First-principles data

With r²SCAN, we obtain for the (10-11) surface of Ba2Rh3Ga (R-3m) a work function of 2.1 eV.

With r²SCAN, we obtain for the (0001) surface of BaCaCu3 (R-3m) a work function of 2.8 eV.

Calculations on KRu₂As₂(001) (I4/mmm) with r2SCAN+rVV10 yield a work function of 1.6 eV.

Calculations on CaLuPd₂(110) (Fm3̄m) with PBE yield a work function of 3.1 eV.

With r2SCAN+rVV10, we obtain for the (001) surface of La2SnSb3 (P-4m2) a work function of 4.0 eV.

Calculations on NiSn₂(111) (Fm3̄m) (without spin polarization) with r2SCAN+rVV10 yield a work function of 4.4 eV.

Calculations on D022-TiGa₃(112) with r2SCAN+rVV10 yield a work function of 4.2 eV.

Calculations on Hf₂N₂Po(0001) (P3̄m1) with r2SCAN+rVV10 yield a work function of 4.5 eV.

Calculations on the (111) surface of CaAg (Cmcm) with r²SCAN yield a work function of 3.1 eV.

Calculations on YRe₂(0001) (P6₃/mmc) with r²SCAN yield a work function of 2.6 eV.

With r²SCAN, we obtain for ScRh₃B₂(112̄0) (P6/mmm) a work function of 4.1 eV.

With PBE, we obtain for the (110) face of CrSi₂ (chromium disilicide) (I4/mmm) (without spin polarization) a work function of 4.2 eV. As measured, CrSi2 (C40, P6222) has a work function of 3.9 eV.

Calculations on the (110) surface of Th2Ni2In (P4/mbm) (no spin) with r2SCAN+rVV10 yield a work function of 3.8 eV.

With r²SCAN, we obtain for antiperovskite SrPt₃P(201) a work function of 4.2 eV.

Calculations on CaThIr(010) (Cmcm) with r2SCAN+rVV10 yield a work function of 2.8 eV.

Calculations on the (101) face of BaSi (barium monosilicide) (Pnma) with PBE yield a work function of 1.8 eV.

Calculations on CsRbPtGe(210) (P2₁/m) with r2SCAN+rVV10 yield a work function of 2.1 eV.

With r2SCAN+rVV10, we obtain for YBeGe(101̄2) (P6₃/mmc) a work function of 3.8 eV.

Calculations on TiAl3-type TaGa₃(110) with r²SCAN yield a work function of 4.0 eV.

With PBE, we obtain for LuNi₄Sn(100) (F4̄3m) (without spin polarization) a work function of 3.5 eV.

With PBE, we obtain for Pt₂BeB₂(105) (I4/mmm) a work function of 4.8 eV.

With r²SCAN, we obtain for the (0001) surface of Li2CuP (P63/mmc) a work function of 1.6 eV.

Calculations on B2 YAl(110) with r2SCAN+rVV10 yield a work function of 3.4 eV.

With r²SCAN, we obtain for the (110) surface of PtZn (Pm-3m) a work function of 5.1 eV.

With r2SCAN+rVV10, we obtain for ThGa₂(112) (I4₁/amd) a work function of 4.0 eV.

Calculations on LuIrSi(101) (Pnma) with r²SCAN yield a work function of 3.2 eV.

Calculations on the (0001) surface of O3-NaTiO2 (R-3m) with PBE yield a work function of 3.0 eV.

Calculations on LiPtInSn(110) (F4̄3m) with r2SCAN+rVV10 yield a work function of 3.6 eV.

With r²SCAN, we obtain for IrPtSi₃(101̄0) (P3̄m1) a work function of 4.9 eV.

Calculations on ThTl₃(110) (Pm3̄m) with r²SCAN yield a work function of 3.8 eV.

Calculations on the (211) surface of Th2Zn (I4/mcm) with PBE yield a work function of 3.5 eV.

Calculations on Pd₃Te₂(130) (Cmcm) with r²SCAN yield a work function of 4.8 eV.